Crystal; Space group; System; Theory; net unpaired spin on all carbon atoms combined [electrons]; net unpaired spin on all sodium atoms combined [electrons]
carbon; Fd-3m, #227; substitutional Na, defect charge -2, electron spin 1/2, point symmetry close to C_3v; HSE06; 0.95; 0.05